Computed values

At the r²SCAN level, δ-tantalum mononitride in Fm-3m shows a bulk modulus B of 354 GPa. In the lab, TaN (phase not stated) shows a bulk modulus of 288 GPa.
At the r²SCAN+rVV10 level, ordered Y3PTe1.5Se0.5 in C2/m shows a 44 component of the elastic stiffness tensor in Voigt notation of 79.0 GPa, a 55 component of the elastic stiffness tensor in Voigt notation of 41.3 GPa, a 66 component of the elastic stiffness tensor in Voigt notation of 35.8 GPa, a 15 component of the elastic stiffness tensor in Voigt notation of 17.4 GPa, a 25 component of the elastic stiffness tensor in Voigt notation of -11.3 GPa and a 35 component of the elastic stiffness tensor in Voigt notation of -8.9 GPa.
At the r²SCAN level, Mg2Co3P in P63/mmc shows a V/N of 12.9 Å3/atom.
At the r²SCAN+rVV10 level, RbPtNpS3 in Cmcm shows a Bader volume averaged over Rb sites of 26.1 Å^3, a Bader volume averaged over Pt sites of 20.9 Å^3, a Bader volume averaged over Np sites of 18.2 Å^3 and a Bader volume averaged over S sites of 26.6 Å^3.
According to r²SCAN, ScRhInAl4 in P4/mmm has a formation energy per atom of -0.63 eV atom⁻¹.
At the r²SCAN level, stannic sulfate in P21/c shows a B/G ratio of 1.79, a speed of sound (longitudinal) of 5.09 km s⁻¹, a transverse acoustic velocity of 2.88 km s⁻¹, a vm of 3.21 km s⁻¹, a Debye temperature of 404 K and a minimum lattice thermal conductivity κ_min of 1.1 W/(m·K).
At the r²SCAN level, YPt2ZnGa2 in P-3m1 shows a NN Pt–Ga separation of 2.49 Å, a NN Zn–Ga separation of 2.83 Å and a NN Y–Pt separation of 3.14 Å.
According to r²SCAN shifted to the HSE06 gap, K2PbSc2O6 in C2/m has a refractive index n (λ → ∞) of 1.91, a high-frequency relative permittivity of 3.64, a refractive index at 589 nm of 1.96, a Δn (long-wavelength limit) of 0.167, a Δn(589 nm) of 0.192 and a V-number of 21.
According to r²SCAN, Mg4Ag5 in Immm has a reflectance dip wavelength of 540 nm and a R at the reflectance dip of 64 %.
According to r²SCAN+rVV10 shifted to the HSE06 gap, Ba4As2ICl in P2/m has a refractive index n (λ → ∞) of 2.38, a high-frequency relative permittivity of 5.66, a refractive index at 589 nm of 2.73, a Δn (long-wavelength limit) of 0.021, a Δn(589 nm) of 0.019 and a threshold energy for direct absorption of 1 per micrometer of 1.76 eV.
According to r²SCAN+rVV10, YbTc2O8 in P-3m1 has a product of resistivity and electron mean free path along the least favourable axis of 145 ×10⁻¹⁶ Ω m² and a current spin polarisation P of 76 %.
According to r²SCAN+rVV10, C2H4CdCl2N4 in P21/c has a me* at 5° from c of 1.3 m_0, an effective electron mass at 5° to the a* axis of 5.1 m_0 and an effective mass of electrons along the crystallographic b axis of 6.1 m_0.
According to r²SCAN, Ba3Zn2Sn2 in C2/m has a bulk modulus B of 29 GPa.
At the r²SCAN level, Zr2NbZn6 in P6/mmm shows a formation energy per atom of -0.25 eV atom⁻¹.
At the r²SCAN shifted to the HSE06 gap level, SrGeV2O8 in C2/m shows a threshold energy for direct absorption of 1 per micrometer of 4.98 eV, a calculated absorption onset relative to the band gap of 0.36 eV, a threshold energy for direct absorption of 10 per micrometer of 5.07 eV, an α_direct at λ = 589 nm of 0.00 per μm and a η_max of an ideal 0.5 μm thick solar cell (direct transitions only) of 0.0 %.
At the r²SCAN level, Ti4Co3Zn in Pmmm shows a real part of the dielectric constant at a wavelength of 633 nm of 10 and an imaginary part of the dielectric constant at a wavelength of 633 nm of 19.